{"compound": "orthorhombic magnesium carbonate (MgCO3)", "space_group": "Pnma", "method": "r2SCAN", "⟨V_Bader⟩(Mg) [Å3]": 4.8, "⟨V_Bader⟩(C) [Å3]": 2.7, "⟨V_Bader⟩(O) [Å3]": 13.5}
{"compound": "Sc3CuGa2", "space_group": "P4/mmm", "method": "r2SCAN", "resistivity × MFP, worst axis [×10⁻¹⁶ Ω m²]": 20.2}